Computed values

## YHf2Zr (Pmm2), +3.6% uniaxial strain along [001]
DFT (PBEsol) results
volume: 24.0 Å³ per atom

## NaNbCl6, nanosheet, ε_biax = +3% in plane
HSE06@PBE results
electron affinity: 4.67 eV

## Li4AgInSn2 (#166), -1.5% [11-20] uniaxial strain
DFT (PBE) results
volume: 18.6 Å³ per atom

## Y3Si6N11 (#100), (001) in-plane biaxial strain of +3%
DFT (PBEsol) results
electron effective mass: 1.16 electron masses

## MnSbS3 (#148), (0001) in-plane biaxial strain of -1.6%
hybrid DFT (HSE06) results
magnetic moment: 0.00 μB per atom

## BiSbSTe2, nanosheet, ε_biax = +1% in plane
PBE+SOC results
ionization energy: 5.22 eV

## In3GaAs3Bi (#38)
r2SCAN+D3(BJ)-ATM results
computed band gap: 0.00 eV

## Ni2PAsS2 (#4), (001) in-plane biaxial strain of -2%
DFT (PBE) results
lattice constant a: 5.516 Å
lattice constant b: 5.519 Å
lattice constant c: 5.715 Å
density: 5.485 g/cm³
mean distance to the nearest neighbour: 2.238 Å
shortest distance from As to its first shell of neighbours: 2.302 Å

## TiCoGa5 (#123), -1% [001] uniaxial strain
rev-vdW-DF2 results
volume: 15.3 Å³ per atom

## MoSTe, sheet
Stillinger-Weber (force field) results
remark: without LO-TO splitting
highest zone-center phonon: 485 cm⁻¹

## Fe2TiO5 (Cmc21), +3% uniaxial strain along [100], other dimensions held
DFT (PBE) results
remark: doubtful
energy relative to the unstrained cell: 7.486 meV/atom

## In2Ga2AlSb5 (#160), (0001) in-plane biaxial strain of +0.75%
DFT (r2SCAN) results
energy relative to the unstrained cell: 1.172 meV/atom
mean in-plane stress, positive in tension: 0.778 GPa

## ReNiP (#62)
DFT (r2SCAN) results
density of states within about 0.4 eV of the Fermi level: 0.538 states/eV per atom

## LiH (Fm-3m)
HSE06@PBE results
computed smallest direct gap: 3.976 eV

## SnSrZr2O6 (#123)
SevenNet-l3i5 (machine-learned potential) results
formation energy: -2.72 eV per atom

## CoIn3 (#194)
SevenNet-0 (machine-learned potential) results
remark: without LO-TO splitting
highest zone-center phonon: 194 cm⁻¹

## In2B5AlN8 (P3m1)
PET-MAD-S 1.6 (machine-learned potential) results
shear modulus (Hill average): 107.2 GPa
Young's modulus (Hill average): 280.0 GPa
elastic constant C11: 349.1 GPa
elastic constant C12: 161.3 GPa
elastic constant C13: 127.5 GPa
elastic constant C33: 700.8 GPa

## WMoN2 (#164), (0001) in-plane biaxial strain of +0.5%
DFT (PBE) results
volume: 10.2 Å³ per atom

## Na2Mg2CS (P4mm)
AM05 results
hole mass (harmonic mean over directions): 0.956 m_e

## YH2 (#225), lattice parameters set to LaH2 values
DFT (r2SCAN) results
mean distance to the nearest neighbour: 2.450 Å
mean distance from the Y site to its 8 nearest neighbours: 2.450 Å

## YSc2InN4 (#25), (001) in-plane biaxial strain of +2.4%
DFT (PBE) results
energy relative to the unstrained cell: 16.23 meV/atom
mean in-plane stress, positive in tension: 8.652 GPa

## zinc-blende ZnS (F-43m), +1.2% biaxial strain in the (001) plane
DFT (PBE) results
computed band gap: 1.92 eV
measured: ZnS (sphalerite, F-43m): band gap 3.8 eV (p-type)

## In2Al2N3As (#8), +2.4% [010] uniaxial strain
DFT (PBEsol) results
lattice constant a: 11.27 Å
lattice constant b: 3.605 Å
lattice constant c: 6.151 Å
density: 5.388 g/cm³
mean distance to the nearest neighbour: 2.031 Å
shortest distance from Al to its first shell of neighbours: 1.877 Å

## Ta4Ti3C7 (Cm), -1% biaxial strain in the (001) plane
DFT (PBEsol) results
lattice constant a: 13.38 Å
lattice constant b: 3.076 Å
lattice constant c: 7.628 Å
density: 10.84 g/cm³
mean distance to the nearest neighbour: 2.151 Å
shortest distance from C to its first shell of neighbours: 2.120 Å